RPBE//rev-vdW-DF2 gives the reaction Rh(C2H4)2(acac)* → Rh(CH3C(O)CHC(CH2)O)(C2H4)2* + H* on Rh(111) precovered with 10.2 H per nm² (1.57 nm² cell, acac: acetylacetonate) (remark: any barrier to entering the layer is left out) an energy of the transition state relative to the gas-phase reactant of 1.46 eV.
rev-vdW-DF2 gives the reaction RhCl(CO)2* → Rh(CO)2* + Cl* on Al/Rh-terminated RhAl(110) precovered with 5.9 Cl per nm² (periodic surface cell of 1.01 square nanometres) (remark: this method missed its lab check on clean surfaces' barriers; the saddle has no imaginary mode on a rigid slab; the top lies below the separated reactants or products) an energy of the transition state relative to the gas-phase reactant of -2.15 eV.
rev-vdW-DF2 gives the dissociation of adsorbed CH3CH(CH3)OH into adsorbed CH3CH(CH2)OH and H on PF3-precovered Ru(0001) (2.9 PF3 per nm²) (periodic surface cell of 1.02 square nanometres) (remark: this method missed its lab check on clean surfaces' barriers; any barrier to entering the layer is left out) an energy of the transition state relative to the gas-phase reactant of -0.51 eV.
RPBE//rev-vdW-DF2 predicts that SiH3N(CH3)2* dissociation to SiH2N(CH3)2* + H* over Cl-precovered (10.3 nm⁻²), Si-terminated C54-TiSi2(111) (periodic surface cell of 1.36 square nanometres) (remark: the layer has a lower arrangement that the search missed; the surface itself rearranges; counts from the reactant's rearranged layer; the top may be too high, as its layer is in a higher form than the reactant's; may include a further rebuilding of the surface) has an energy of the transition state relative to the gas-phase reactant of 2.69 eV.